First-principles data

Formula	Space group	Theory	Bulk modulus [GPa]
Gd<sub>2</sub>NH	R-3m	r2SCAN	94
LaBC7	Cmcm	r2SCAN	165
Li<sub>3</sub>Zr<sub>2</sub>Ir<sub>4</sub>Te<sub>12</sub>	P2/m	r2SCAN+D4	51
Y5Si3H	P63/mcm	r2SCAN	81
Li3Cu3MgTe4	R3m	r2SCAN+rVV10	54
ThAs<sub>3</sub>N	P2<sub>1</sub>/m	r2SCAN+rVV10	65
Mg<sub>5</sub>RhPd<sub>5</sub>Bi	P4/nmm	r2SCAN	107
La<sub>3</sub>Ta<sub>2</sub>N<sub>6</sub>	I4/mmm	r2SCAN	172